First-principles data

We ran r2SCAN on ScInN2 (P-6m2) and found that its shear modulus is 65 GPa and its Young's modulus is 171 GPa.
When monoclinic ordered K0.5Na0.5CaWReO8 (P2, no. 3) is calculated with r2SCAN, the shear modulus is 24 GPa and the Young's modulus is 61 GPa.